Calculated properties

MgRhNiIn (space group F-43m) was studied in r²SCAN, where its ΔEf equals -0.39 eV per atom.
Within MACE-MPA-0 (machine-learned potential), TiVS2 (space group P312) is found to have a ΔEf of -1.14 eV per atom.